amorphous In-Ga-Zn oxide (In:Ga:Zn = 1:4:1), O atom (bonded to 1 In and 2 Ga; to 1 In and 1 Ga without the defect; 2.62 Å from the defect) at interstitial H (charge -1; as H on metal; nearest metals Ga at 1.6 Å, Ga at 2.5 Å, In at 2.7 Å, Ga at 2.9 Å and Ga at 3.4 Å) / DFT (r2SCAN) (remark: such values missed their lab check; a learned potential made the glass; usually not the lowest form at this charge) / oxygen-17 quadrupolar coupling C_Q 4.31 MHz / quadrupole asymmetry parameter η 0.17
Ge (Fd-3m) with Bi on 1.56% of the Ge sites (6.8×10²⁰ cm⁻³), periodic array of neutral dopants, at the undoped r2SCAN lattice, no spin-orbit coupling, conduction band edge taken at L / DFT (r2SCAN) (remark: not checked against measurements; the sampled k-points may miss some valleys) / Fermi level relative to the conduction band minimum 0.404 eV